[ωB97M-V//ωB97X-D3(BJ)] electron-induced dipolar dissociation of gaseous AsH2(CF3) into H⁻ and rearranged AsH(CF3)⁺ (remark: not checked against measurements): thermochemical threshold energy at 0 K = 11.12 eV